Simulation summary

diamond cubic silicon (space group Fd-3m, #227), complex formed by N at a substitutional site and interstitial O, charge 0, spin 1/2, about C1 symmetry, nucleus: Si with 4 Si at 2.35 to 2.36 Å, 3.73 Å from the atom with the most spin
functional: DD-PBE0 on HSE06 geometries
remark: the isotropic part lacks core polarization
Si-29 contact hyperfine constant: -31.3 MHz
²⁹Si anisotropic hyperfine parameter b (with A∥ = a + 2b): -3.87 MHz